DFT results

gaseous In(O)H, name: hydridooxoindium | ωB97M-V//ωB97X-D3(BJ) | In-centred 5p character of the orbital holding the additional electron in the structurally relaxed anion 37 % | In-centred 5s character of the orbital holding the additional electron in the structurally relaxed anion 29 % | H-centred 1s character of the orbital holding the additional electron in the structurally relaxed anion 15 % | O-centred 2p character of the orbital holding the additional electron in the structurally relaxed anion 11 % | proportion of the additional electron's orbital in the relaxed negative ion not described by the free atoms' occupied shells 7 % | RMS radius of the excess-electron orbital in the relaxed anion 2.1 Å
gaseous InMe(tBu), name: (tert-butyl)(methyl)indium | ωB97M-V//ωB97X-D3(BJ) | In-centred 5p character of the orbital holding the additional electron in the structurally relaxed anion 38 % | In-centred 5s character of the orbital holding the additional electron in the structurally relaxed anion 26 % | C-centred 2p character of the orbital holding the additional electron in the structurally relaxed anion 21 % | H-centred 1s character of the orbital holding the additional electron in the structurally relaxed anion 6 % | proportion of the additional electron's orbital in the relaxed negative ion not described by the free atoms' occupied shells 5 % | RMS radius of the excess-electron orbital in the relaxed anion 2.4 Å
gaseous InMe2I, name: iododimethylindium | ωB97M-V//ωB97X-D3(BJ) | In-centred 5p character of the orbital holding the additional electron in the structurally relaxed anion 41 % | In-centred 5s character of the orbital holding the additional electron in the structurally relaxed anion 24 % | C-centred 2p character of the orbital holding the additional electron in the structurally relaxed anion 12 % | I-centred 5p character of the orbital holding the additional electron in the structurally relaxed anion 8 % | proportion of the additional electron's orbital in the relaxed negative ion not described by the free atoms' occupied shells 9 % | RMS radius of the excess-electron orbital in the relaxed anion 2.3 Å
gaseous InCl(NMe3), name: chloro(trimethylamine)indium | ωB97M-V//ωB97X-D3(BJ) | In-centred 5p character of the orbital holding the additional electron in the structurally relaxed anion 94 % | RMS radius of the excess-electron orbital in the relaxed anion 2.9 Å
gaseous InMe2Et, name: ethyldimethylindium | ωB97M-V//ωB97X-D3(BJ) | In-centred 5p character of the orbital holding the additional electron in the structurally relaxed anion 55 % | In-centred 5s character of the orbital holding the additional electron in the structurally relaxed anion 18 % | C-centred 2p character of the orbital holding the additional electron in the structurally relaxed anion 10 % | H-centred 1s character of the orbital holding the additional electron in the structurally relaxed anion 6 % | proportion of the additional electron's orbital in the relaxed negative ion not described by the free atoms' occupied shells 8 % | RMS radius of the excess-electron orbital in the relaxed anion 2.4 Å
gaseous In(NEtMe)3, name: tris(ethylmethylamido)indium | ωB97M-V//ωB97X-D3(BJ) | In-centred 5p character of the orbital holding the additional electron in the structurally relaxed anion 38 % | In-centred 5s character of the orbital holding the additional electron in the structurally relaxed anion 24 % | N-centred 2p character of the orbital holding the additional electron in the structurally relaxed anion 24 % | H-centred 1s character of the orbital holding the additional electron in the structurally relaxed anion 5 % | RMS radius of the excess-electron orbital in the relaxed anion 2.3 Å
gaseous InH2(NMe3), name: dihydrido(trimethylamine)indium | ωB97M-V//ωB97X-D3(BJ) | In-centred 5p character of the orbital holding the additional electron in the structurally relaxed anion 54 % | In-centred 5s character of the orbital holding the additional electron in the structurally relaxed anion 26 % | H-centred 1s character of the orbital holding the additional electron in the structurally relaxed anion 17 % | RMS radius of the excess-electron orbital in the relaxed anion 2.2 Å
gaseous In(OH), name: hydroxoindium | ωB97M-V//ωB97X-D3(BJ) (remark: more diffuse functions might bind the anion more) | In-centred 5p character of the orbital holding the additional electron in the structurally relaxed anion 96 % | RMS radius of the excess-electron orbital in the relaxed anion 3.0 Å
gaseous InH2(NEt2), name: (diethylamido)dihydridoindium | ωB97M-V//ωB97X-D3(BJ) | In-centred 5p character of the orbital holding the additional electron in the structurally relaxed anion 59 % | In-centred 5s character of the orbital holding the additional electron in the structurally relaxed anion 16 % | H-centred 1s character of the orbital holding the additional electron in the structurally relaxed anion 10 % | N-centred 2p character of the orbital holding the additional electron in the structurally relaxed anion 9 % | proportion of the additional electron's orbital in the relaxed negative ion not described by the free atoms' occupied shells 5 % | RMS radius of the excess-electron orbital in the relaxed anion 2.3 Å
gaseous In(tBu)2, name: bis(tert-butyl)indium | ωB97M-V//ωB97X-D3(BJ) | In-centred 5p character of the orbital holding the additional electron in the structurally relaxed anion 41 % | In-centred 5s character of the orbital holding the additional electron in the structurally relaxed anion 23 % | C-centred 2p character of the orbital holding the additional electron in the structurally relaxed anion 22 % | H-centred 1s character of the orbital holding the additional electron in the structurally relaxed anion 6 % | proportion of the additional electron's orbital in the relaxed negative ion not described by the free atoms' occupied shells 4 % | RMS radius of the excess-electron orbital in the relaxed anion 2.4 Å
gaseous In(tBu)3, name: tris(tert-butyl)indium | ωB97M-V//ωB97X-D3(BJ) | In-centred 5p character of the orbital holding the additional electron in the structurally relaxed anion 61 % | In-centred 5s character of the orbital holding the additional electron in the structurally relaxed anion 15 % | C-centred 2p character of the orbital holding the additional electron in the structurally relaxed anion 12 % | H-centred 1s character of the orbital holding the additional electron in the structurally relaxed anion 5 % | proportion of the additional electron's orbital in the relaxed negative ion not described by the free atoms' occupied shells 4 % | RMS radius of the excess-electron orbital in the relaxed anion 2.3 Å
gaseous In(OAc), name: (acetato)indium | ωB97M-V//ωB97X-D3(BJ) | In-centred 5p character of the orbital holding the additional electron in the structurally relaxed anion 98 % | RMS radius of the excess-electron orbital in the relaxed anion 2.8 Å
gaseous InMe(NH2)2, name: diamido(methyl)indium | ωB97M-V//ωB97X-D3(BJ) | In-centred 5p character of the orbital holding the additional electron in the structurally relaxed anion 35 % | In-centred 5s character of the orbital holding the additional electron in the structurally relaxed anion 24 % | N-centred 2p character of the orbital holding the additional electron in the structurally relaxed anion 16 % | C-centred 2p character of the orbital holding the additional electron in the structurally relaxed anion 6 % | proportion of the additional electron's orbital in the relaxed negative ion not described by the free atoms' occupied shells 13 % | RMS radius of the excess-electron orbital in the relaxed anion 2.4 Å
gaseous InMe2(NEt2), name: (diethylamido)dimethylindium | ωB97M-V//ωB97X-D3(BJ) | In-centred 5p character of the orbital holding the additional electron in the structurally relaxed anion 45 % | In-centred 5s character of the orbital holding the additional electron in the structurally relaxed anion 20 % | C-centred 2p character of the orbital holding the additional electron in the structurally relaxed anion 10 % | N-centred 2p character of the orbital holding the additional electron in the structurally relaxed anion 8 % | H-centred 1s character of the orbital holding the additional electron in the structurally relaxed anion 5 % | proportion of the additional electron's orbital in the relaxed negative ion not described by the free atoms' occupied shells 9 %
gaseous InF, name: indium monofluoride | ωB97M-V//ωB97X-D3(BJ) | In-centred 5p character of the orbital holding the additional electron in the structurally relaxed anion 95 % | RMS radius of the excess-electron orbital in the relaxed anion 3.0 Å
gaseous InH2(tBu), name: (tert-butyl)dihydridoindium | ωB97M-V//ωB97X-D3(BJ) | In-centred 5p character of the orbital holding the additional electron in the structurally relaxed anion 69 % | In-centred 5s character of the orbital holding the additional electron in the structurally relaxed anion 14 % | H-centred 1s character of the orbital holding the additional electron in the structurally relaxed anion 8 % | C-centred 2p character of the orbital holding the additional electron in the structurally relaxed anion 5 % | RMS radius of the excess-electron orbital in the relaxed anion 2.2 Å